{"formula": "an amorphous solid of 22.8% PbO, 5.8% Bi2O3, 13.0% Al2O3, 58.5% SiO2 by moles", "xc": "r²SCAN+rVV10", "remark": "a learned potential made the glass", "harmonic specific heat at 100 K [kJ/(kg K)]": 0.182, "harmonic specific heat at 150 K [kJ/(kg K)]": 0.259, "harmonic specific heat at 200 K [kJ/(kg K)]": 0.323, "harmonic specific heat at 250 K [kJ/(kg K)]": 0.374, "harmonic specific heat at 300 K [kJ/(kg K)]": 0.417, "harmonic specific heat at 400 K [kJ/(kg K)]": 0.478}
{"formula": "CoHfNiFe metallic glass (atomic ratio Co:Hf:Ni:Fe = 53:18:17:12)", "xc": "r²SCAN", "remark": "a learned potential made the glass", "harmonic specific heat at 100 K [kJ/(kg K)]": 0.185, "harmonic specific heat at 150 K [kJ/(kg K)]": 0.240, "harmonic specific heat at 200 K [kJ/(kg K)]": 0.267, "harmonic specific heat at 250 K [kJ/(kg K)]": 0.282, "harmonic specific heat at 300 K [kJ/(kg K)]": 0.290, "harmonic specific heat at 400 K [kJ/(kg K)]": 0.299}
{"formula": "a-Si–Al–Ti–B–O (20.2 at.% Si, 5.6 at.% Al, 5.2 at.% Ti, 3.8 at.% B and 65.1 at.% O)", "xc": "r²SCAN+rVV10", "remark": "a learned potential made the glass; the cells have voids", "harmonic specific heat at 500 K [kJ/(kg K)]": 0.962, "harmonic specific heat at 600 K [kJ/(kg K)]": 1.02}
{"formula": "amorphous As50Te40Se10", "xc": "r²SCAN+rVV10", "remark": "a learned potential made the glass", "harmonic specific heat at 100 K [kJ/(kg K)]": 0.195, "harmonic specific heat at 150 K [kJ/(kg K)]": 0.225, "harmonic specific heat at 200 K [kJ/(kg K)]": 0.238, "harmonic specific heat at 250 K [kJ/(kg K)]": 0.245, "harmonic specific heat at 300 K [kJ/(kg K)]": 0.249, "harmonic specific heat at 400 K [kJ/(kg K)]": 0.253}
{"formula": "amorphous Ge46Ga12As11Se31", "xc": "r²SCAN+rVV10", "remark": "a learned potential made the glass", "harmonic specific heat at 100 K [kJ/(kg K)]": 0.222, "harmonic specific heat at 150 K [kJ/(kg K)]": 0.272, "harmonic specific heat at 200 K [kJ/(kg K)]": 0.296, "harmonic specific heat at 250 K [kJ/(kg K)]": 0.309, "harmonic specific heat at 300 K [kJ/(kg K)]": 0.316, "harmonic specific heat at 400 K [kJ/(kg K)]": 0.324}
{"formula": "a-SiN:H (57 at.% Si, 13 at.% N and 30 at.% H, 2.088 g/cm3)", "xc": "r²SCAN+rVV10", "remark": "a learned potential made the glass", "harmonic specific heat at 100 K [kJ/(kg K)]": 0.300, "harmonic specific heat at 150 K [kJ/(kg K)]": 0.477, "harmonic specific heat at 200 K [kJ/(kg K)]": 0.626, "harmonic specific heat at 250 K [kJ/(kg K)]": 0.745, "harmonic specific heat at 300 K [kJ/(kg K)]": 0.839, "harmonic specific heat at 400 K [kJ/(kg K)]": 0.970}
{"formula": "a-Sn22.1In7.5Ga6O64.4", "xc": "r²SCAN+rVV10", "remark": "a learned potential made the glass", "harmonic specific heat at 100 K [kJ/(kg K)]": 0.161, "harmonic specific heat at 150 K [kJ/(kg K)]": 0.240, "harmonic specific heat at 200 K [kJ/(kg K)]": 0.302, "harmonic specific heat at 250 K [kJ/(kg K)]": 0.349, "harmonic specific heat at 300 K [kJ/(kg K)]": 0.384, "harmonic specific heat at 400 K [kJ/(kg K)]": 0.428}
{"formula": "a-Zr–Hf–Ta–O (22 at.% Zr, 8.2 at.% Hf, 2.6 at.% Ta and 67.1 at.% O)", "xc": "r²SCAN+rVV10", "remark": "a learned potential made the glass", "harmonic specific heat at 500 K [kJ/(kg K)]": 0.443, "harmonic specific heat at 600 K [kJ/(kg K)]": 0.458}